DFT results

hexagonal GaLa₆Sb₂ [#189], (101̄0) slab, 7.4 Å thick film
functional: SevenNet-l3i5 (machine-learned potential)
surface formation energy: 0.47 J m⁻²

trigonal Se₁₀Sn₄Ta [#164], neutral missing Sn atom (site 2 of 2), relative to the pure elements, supercell of 45 atoms
functional: vdW-DF3-opt2
remark: doubtful: it includes the strain energy of another functional's geometry
formation energy: 2.45 eV